When Mg5CdS6 (C2/m) is calculated with DFT-r2SCAN, the ion-clamped dielectric constant (r²SCAN) is 5.28.
When Sr2SiS4 (P21/m) is calculated with DFT-r2SCAN, the ion-clamped dielectric constant (r²SCAN) is 4.37.
We ran DFT-r2SCAN on Cd3Mg2Se5 (I-4m2, No. 119) and found that its ion-clamped dielectric constant (r²SCAN) is 5.41.
When IrAgS2 (P21/m, No. 11) is calculated with DFT-r2SCAN, the ion-clamped dielectric constant (r²SCAN) is 10.94.
When MgCu2GeTe4 (I-42m, No. 121) is calculated with DFT-r2SCAN, the ion-clamped dielectric constant (r²SCAN) is 11.78.
We ran DFT-r2SCAN on InSbS (C2/m, No. 12) and found that its ion-clamped dielectric constant (r²SCAN) is 8.69.
We ran DFT-r2SCAN on CaCd4O5 (P-6m2) and found that its ion-clamped dielectric constant (r²SCAN) is 5.01.
We ran DFT-r2SCAN on keutschite (Cu2AgAsS4) and found that its ion-clamped dielectric constant (r²SCAN) is 10.13.
When CdZn4S5 (R3m) is calculated with DFT-r2SCAN, the ion-clamped dielectric constant (r²SCAN) is 5.48. Experimentally, Cd0.2Zn0.8S (alloy) has an electronic permittivity of 5.1 (infrared reflection).
When AlZn2AgSe4 (I-4, No. 82) is calculated with DFT-r2SCAN, the ion-clamped dielectric constant (r²SCAN) is 6.35.
We ran DFT-r2SCAN on CdCu2GeS4 (Pc, No. 7) and found that its ion-clamped dielectric constant (r²SCAN) is 8.07.
When GaZnAgTe3 (Cm, No. 8) is calculated with DFT-r2SCAN, the ion-clamped dielectric constant (r²SCAN) is 9.54.